DFT results

Formula; Space group; System; Method; Result
NbHf2SiC4; P3m1; -; r²SCAN+D3(BJ); electronic DOS in a window of about ±0.2 eV centered on the Fermi energy 0.401 states/eV per atom
AlC₂W₂; Immm; -; PBEsol; "electronic DOS in a window of about ±0.2 eV centered on the Fermi energy 0.319 states/eV per atom; GH 127.8 GPa; isotropic Young's modulus in the Voigt–Reuss–Hill (VRH) scheme 329.1 GPa; Poisson's ratio (Voigt–Reuss–Hill average) 0.288; aggregate compressional wave velocity VP 5.924 km/s; transverse elastic wave velocity in the polycrystal 3.232 km/s"
Sr2Au2CoO2S2; I4/mmm; -; optB88-vdW; "electronic DOS in a window of about ±0.2 eV centered on the Fermi energy 0.471 states/eV per atom; near-EF spin polarization -79.69 %; maximum local spin moment 1.940 μ_B"
C₃Sc₂Zr₄; C2/m; -; optPBE-vdW; electronic DOS in a window of about ±0.2 eV centered on the Fermi energy 0.672 states/eV per atom
CaInSY₂; P4/mmm; -; r2SCAN; "electronic DOS in a window of about ±0.2 eV centered on the Fermi energy 0.432 states/eV per atom; GH 37.94 GPa; isotropic Young's modulus in the Voigt–Reuss–Hill (VRH) scheme 93.66 GPa; C11 158.9 GPa; C12 18.01 GPa; C13 11.85 GPa"
Al₄MgY; F4̄3m; -; r2SCAN; "electronic DOS in a window of about ±0.2 eV centered on the Fermi energy 0.633 states/eV per atom; direction-averaged Drude plasma frequency 4.884 eV; orientationally averaged ρλ figure of merit 12.09 10⁻¹⁶ Ω m²"
Hf2TiTe6; C2/m; -; rev-vdW-DF2; electronic DOS in a window of about ±0.2 eV centered on the Fermi energy 0.327 states/eV per atom
beta-Ge₂Mo; -; -; PBEsol; "electronic DOS in a window of about ±0.2 eV centered on the Fermi energy 0.234 states/eV per atom; ⟨vF⟩ 3.989 10⁵ m/s"
PdTa; P4/nmm; +3% biaxial strain in the (001) plane, other dimensions held; LDA; "electronic DOS in a window of about ±0.2 eV centered on the Fermi energy 0.617 states/eV per atom; ⟨vF⟩ 4.148 10⁵ m/s"
η-AuSn₄; Ccce; -1.6% biaxial strain in the (010) plane; HSE06; "electronic DOS in a window of about ±0.2 eV centered on the Fermi energy 0.369 states/eV per atom; avg. in-plane stress (+ = tension) -1.275 GPa"
Hf2SnAs3; P-4m2; -; SCAN; electronic DOS in a window of about ±0.2 eV centered on the Fermi energy 0.281 states/eV per atom
WAu; Cmme; -; mBEEF; "electronic DOS in a window of about ±0.2 eV centered on the Fermi energy 0.561 states/eV per atom; ⟨vF⟩ 5.294 10⁵ m/s"
ZrCuIn; P63/mmc; -; PBEsol; "electronic DOS in a window of about ±0.2 eV centered on the Fermi energy 0.295 states/eV per atom; GH 44.56 GPa; isotropic Young's modulus in the Voigt–Reuss–Hill (VRH) scheme 118.9 GPa; C11 187.2 GPa; C12 128.0 GPa; C13 58.05 GPa"
Sc₃Si₂; P4/mbm; -; HSE06; electronic DOS in a window of about ±0.2 eV centered on the Fermi energy 0.693 states/eV per atom
C₂N₂TaTi₃; I4/mmm; -; PBEsol; "electronic DOS in a window of about ±0.2 eV centered on the Fermi energy 0.345 states/eV per atom; GH 216.6 GPa; isotropic Young's modulus in the Voigt–Reuss–Hill (VRH) scheme 524.6 GPa; C11 663.7 GPa; C12 119.7 GPa; C13 124.5 GPa"
NTi₆; P3̄1m; +1.5% biaxial strain in the (0001) plane; r2SCAN; "electronic DOS in a window of about ±0.2 eV centered on the Fermi energy 0.755 states/eV per atom; energy relative to the unstrained structure 6.194 meV atom⁻¹; avg. in-plane stress (+ = tension) 4.063 GPa"
CuAl; Pmmm; on the lattice of PtAl; HSE06; electronic DOS in a window of about ±0.2 eV centered on the Fermi energy 0.328 states/eV per atom
GaIr₂Mn; P4/mmm; -; PBEsol; "electronic DOS in a window of about ±0.2 eV centered on the Fermi energy 0.670 states/eV per atom; ⟨vF⟩ 2.739 10⁵ m/s; near-EF spin polarization 88.04 %; maximum local spin moment 3.485 μ_B"
CaCu₂Zn₃; P6/mmm; -; GAM; electronic DOS in a window of about ±0.2 eV centered on the Fermi energy 0.438 states/eV per atom
Ga₄Sc₃Si₂; P6̄2m; -; r²SCAN+SOC; electronic DOS in a window of about ±0.2 eV centered on the Fermi energy 0.383 states/eV per atom
Er2BiTe; R-3m; on the lattice of Y2BiTe; PBEsol; "electronic DOS in a window of about ±0.2 eV centered on the Fermi energy 3.759 states/eV per atom; ⟨vF⟩ 0.363 10⁵ m/s; near-EF spin polarization -96.86 %; maximum local spin moment 2.485 μ_B"
RuZr₄; I4/m; -; WC; electronic DOS in a window of about ±0.2 eV centered on the Fermi energy 1.143 states/eV per atom
TaNbTi2C3; R3m; -; WC; electronic DOS in a window of about ±0.2 eV centered on the Fermi energy 0.487 states/eV per atom
AlLaZn₃; I4mm; -; GAM; electronic DOS in a window of about ±0.2 eV centered on the Fermi energy 0.477 states/eV per atom